Computed values

## TaSnF7 (P2_1/m)
r²SCAN results
nearest-neighbour bond length d(Ta–F): 1.88 Å
nearest-neighbour bond length d(Sn–F): 2.19 Å

## Cd3(BO3)2 (Pnnm)
r²SCAN results
nearest-neighbour bond length d(B–O): 1.37 Å
nearest-neighbour bond length d(Cd–O): 2.26 Å

## Pd3YS4 (Pm-3n)
r²SCAN results
nearest-neighbour bond length d(Pd–S): 2.36 Å
nearest-neighbour bond length d(Y–S): 2.89 Å

## MoSc2BiO8 (Cmmm)
r²SCAN results
nearest-neighbour bond length d(Mo–O): 1.92 Å
nearest-neighbour bond length d(Sc–O): 2.07 Å
nearest-neighbour bond length d(Bi–O): 2.12 Å

## V2Ga2O7 (C2/c)
r2SCAN+U results
nearest-neighbour bond length d(V–O): 1.73 Å
nearest-neighbour bond length d(Ga–O): 1.83 Å

## BaFe2Se4 (I4/m)
r²SCAN results
nearest-neighbour bond length d(Fe–Se): 2.35 Å
nearest-neighbour bond length d(Ba–Se): 3.44 Å

## ScCuSrSe2S (Cmcm)
r²SCAN results
nearest-neighbour bond length d(Cu–S): 2.33 Å
nearest-neighbour bond length d(Cu–Se): 2.42 Å
nearest-neighbour bond length d(Sc–S): 2.64 Å
nearest-neighbour bond length d(Sr–S): 3.01 Å

## ZnSn(BO3)2 (R-3)
r²SCAN results
nearest-neighbour bond length d(B–O): 1.38 Å
nearest-neighbour bond length d(Sn–O): 2.07 Å
nearest-neighbour bond length d(Zn–O): 2.12 Å